Calculations on the reaction [C6H6N]* + Ru(chd)(CO)3 → [C6H6N]Ru(chd)(CO)2* + CO (Ru(chd)(CO)3 = tricarbonyl(1,3-cyclohexadiene)ruthenium) at a full inhibitor layer of aniline (bound by aniline → C6H6N* + ½ H2; 4.5 per nm²) on bare TiN(100) surface (1.78 nm² cell, gas at 10 Pa) with transition-state theory on optB88-vdW//r²SCAN+rVV10 (remark: not checked against measurements; from a constrained structure, not a true saddle; the final products' energy is unknown; with estimated vibrations) yield a log10(net TOF / s⁻¹) at 150 °C, without competing reactions of -53.3, a log10(net TOF / s⁻¹) at 250 °C, without competing reactions of -43.6 and a log10(net TOF / s⁻¹) at 350 °C, without competing reactions of -37.1.
With transition-state theory on r²SCAN+rVV10, we obtain for bis(1-dimethylamino-2-propoxo)copper adsorbed on amorphous Si3N4 with 4.3×10¹⁴ cm⁻² NH2 and 4.3×10¹⁴ cm⁻² NH (2.33 nm² cell) (remark: not checked against measurements; one patch of a glass that a learned potential made; the slab has a lower form) an activation energy for molecular desorption from the Arrhenius equation at 250 °C of 1.22 eV, a log10 A (s⁻¹), molecular desorption, 250 °C of 18.6, a lg(k_des/s⁻¹), molecular desorption, T = 150 °C of 4.1, a lg(k_des/s⁻¹), molecular desorption, T = 250 °C of 6.8, a lg(k_des/s⁻¹), molecular desorption, T = 350 °C of 8.7 and a lg(k_des/s⁻¹), molecular desorption, T = 450 °C of 10.0.
With optB88-vdW//r²SCAN+rVV10, we obtain for the reaction [C4H7O]* + MoF6 → F* + [C4H7O]MoF5* at a full inhibitor layer of butanal (bound by butanal → C4H7O* + ½ H2; 5.9 per nm²) on clean Mo(110) surface (1.54 nm² cell) (remark: not checked against measurements; other bonds change too; the top may be a constrained point on the way into the layer) a transition-state energy relative to the separated reactants of -0.02 eV.
Calculations on tricarbonyl(cycloheptatriene)molybdenum adsorbed on amorphous HfO2 with 6.7 OH per nm² (1.19 nm² cell) with transition-state theory on ωB97M-V//r²SCAN+rVV10 (remark: not checked against measurements; one patch of a glass that a learned potential made) yield an activation energy for molecular desorption from the Arrhenius equation at 250 °C of 1.15 eV, a lg(k_des/s⁻¹), molecular desorption, T = 150 °C of 4.7, a lg(k_des/s⁻¹), molecular desorption, T = 250 °C of 7.3, a lg(k_des/s⁻¹), molecular desorption, T = 350 °C of 9.1 and a lg(k_des/s⁻¹), molecular desorption, T = 450 °C of 10.3.